{"formula": "In4Te3 (tetraindium tritelluride)", "sg": "Pnnm", "xc": "G₀W₀@r²SCAN (with r²SCAN's spin-orbit coupling added)", "calculated lowest direct G₀W₀ quasiparticle gap including SOC [eV]": 0.55, "calculated offset of the smallest direct gap above the band gap in G0W0 with SOC [eV]": 0.00}
{"formula": "Ba4Nb2O9", "sg": "P-3c1", "xc": "G₀W₀@r²SCAN (with r²SCAN's spin-orbit coupling added)", "calculated lowest direct G₀W₀ quasiparticle gap including SOC [eV]": 5.41, "calculated offset of the smallest direct gap above the band gap in G0W0 with SOC [eV]": 0.00}
{"formula": "BiTa3O9", "sg": "P2_1/m", "xc": "G₀W₀@r²SCAN (with r²SCAN's spin-orbit coupling added)", "calculated lowest direct G₀W₀ quasiparticle gap including SOC [eV]": 4.42, "calculated offset of the smallest direct gap above the band gap in G0W0 with SOC [eV]": 0.00}
{"formula": "Al2BiAs", "sg": "P-4m2", "xc": "G₀W₀@r²SCAN (with r²SCAN's spin-orbit coupling added)", "calculated lowest direct G₀W₀ quasiparticle gap including SOC [eV]": 0.56, "calculated offset of the smallest direct gap above the band gap in G0W0 with SOC [eV]": 0.00}
{"formula": "CdHfN2", "sg": "P3m1", "xc": "G₀W₀@r²SCAN (with r²SCAN's spin-orbit coupling added)", "calculated lowest direct G₀W₀ quasiparticle gap including SOC [eV]": 2.02, "calculated offset of the smallest direct gap above the band gap in G0W0 with SOC [eV]": 0.00}
{"formula": "Ba4PtO6", "sg": "R-3c", "xc": "G₀W₀@r²SCAN (with r²SCAN's spin-orbit coupling added)", "calculated lowest direct G₀W₀ quasiparticle gap including SOC [eV]": 3.84, "calculated offset of the smallest direct gap above the band gap in G0W0 with SOC [eV]": 0.11}
{"formula": "MgCd3S4", "sg": "I-42m", "xc": "G₀W₀@r²SCAN (with r²SCAN's spin-orbit coupling added)", "calculated lowest direct G₀W₀ quasiparticle gap including SOC [eV]": 3.06, "calculated offset of the smallest direct gap above the band gap in G0W0 with SOC [eV]": 0.00}
{"formula": "In2Si2O7 (indium disilicate)", "sg": "C2/m", "xc": "G₀W₀@r²SCAN (with r²SCAN's spin-orbit coupling added)", "calculated lowest direct G₀W₀ quasiparticle gap including SOC [eV]": 5.81, "calculated offset of the smallest direct gap above the band gap in G0W0 with SOC [eV]": 0.06}
{"formula": "defect chalcopyrite cadmium aluminum selenide", "xc": "G₀W₀@r²SCAN (with r²SCAN's spin-orbit coupling added)", "calculated lowest direct G₀W₀ quasiparticle gap including SOC [eV]": 3.58, "calculated offset of the smallest direct gap above the band gap in G0W0 with SOC [eV]": 0.00}
{"formula": "SiNCl", "sg": "Pca21", "xc": "G₀W₀@r²SCAN", "calculated lowest direct G₀W₀ quasiparticle gap including SOC [eV]": 8.27, "calculated offset of the smallest direct gap above the band gap in G0W0 with SOC [eV]": 0.00}
{"formula": "AgHg2AlSe4", "sg": "I-42m", "xc": "G₀W₀@r²SCAN (with r²SCAN's spin-orbit coupling added)", "calculated lowest direct G₀W₀ quasiparticle gap including SOC [eV]": 0.94, "calculated offset of the smallest direct gap above the band gap in G0W0 with SOC [eV]": 0.00}
{"formula": "MgZnTeSe", "sg": "R3m", "xc": "G₀W₀@r²SCAN (with r²SCAN's spin-orbit coupling added)", "calculated lowest direct G₀W₀ quasiparticle gap including SOC [eV]": 2.83, "calculated offset of the smallest direct gap above the band gap in G0W0 with SOC [eV]": 0.00}
{"formula": "La2Zn2O5", "sg": "Pnma", "xc": "G₀W₀@r²SCAN (with r²SCAN's spin-orbit coupling added)", "calculated lowest direct G₀W₀ quasiparticle gap including SOC [eV]": 3.83, "calculated offset of the smallest direct gap above the band gap in G0W0 with SOC [eV]": 0.00}
{"formula": "CaGa2P2", "sg": "P6_3/mmc", "xc": "G₀W₀@r²SCAN (with r²SCAN's spin-orbit coupling added)", "calculated lowest direct G₀W₀ quasiparticle gap including SOC [eV]": 1.74, "calculated offset of the smallest direct gap above the band gap in G0W0 with SOC [eV]": 0.74}
{"formula": "YScO3", "sg": "Pnma", "xc": "G₀W₀@r²SCAN (with r²SCAN's spin-orbit coupling added)", "calculated lowest direct G₀W₀ quasiparticle gap including SOC [eV]": 7.15, "calculated offset of the smallest direct gap above the band gap in G0W0 with SOC [eV]": 0.04}
{"formula": "MoSeS (molybdenum sulfide selenide)", "sg": "P-3m1", "xc": "G₀W₀@r²SCAN (with r²SCAN's spin-orbit coupling added)", "calculated lowest direct G₀W₀ quasiparticle gap including SOC [eV]": 1.81, "calculated offset of the smallest direct gap above the band gap in G0W0 with SOC [eV]": 0.60}